DFT results

We ran DFT (r2SCAN) on the Σ5 (210)[001] symmetric tilt grain boundary in rock-salt MgO (remark: from thin grains and few k-points, so it can be tenths of an eV off) and found that its highest occupied level relative to the bulk valence band maximum is 0.03 eV and its lowest empty level referenced to the bulk CBM is -1.40 eV.
When the Σ29 (423)[11-2] symmetric tilt grain boundary in diamond-cubic Si is calculated with DFT (r2SCAN) (remark: from thin grains and few k-points, so it can be tenths of an eV off), the highest occupied level relative to the bulk valence band maximum is -0.09 eV and the lowest empty level referenced to the bulk CBM is 0.27 eV.
We ran DFT (r2SCAN) on the (110) twin boundary in monoclinic HfO2 (remark: from thin grains and few k-points, so it can be tenths of an eV off; a lower structure may exist) and found that its highest occupied level relative to the bulk valence band maximum is 0.05 eV and its lowest empty level referenced to the bulk CBM is 0.24 eV.
We ran DFT (r2SCAN) on the Σ9 (111)/(-1-15)[1-10] asymmetric tilt grain boundary in diamond-cubic Ge (remark: from thin grains and few k-points, so it can be tenths of an eV off; the two grains' band edges are offset, which narrows the gap) and found that its highest occupied level relative to the bulk valence band maximum is -0.04 eV and its lowest empty level referenced to the bulk CBM is -0.21 eV.
When the Σ13 (320)[001] symmetric tilt grain boundary in diamond-cubic C is calculated with DFT (r2SCAN) (remark: from thin grains and few k-points, so it can be tenths of an eV off), the highest occupied level relative to the bulk valence band maximum is -0.08 eV and the lowest empty level referenced to the bulk CBM is -0.67 eV.
We ran DFT (PBEsol) on the (201)[010] symmetric tilt grain boundary in rutile TiO2 (remark: from thin grains and few k-points, so it can be tenths of an eV off; the two grains' band edges are offset, which narrows the gap; may depend on the cell's size) and found that its highest occupied level relative to the bulk valence band maximum is -0.09 eV and its lowest empty level referenced to the bulk CBM is 0.12 eV.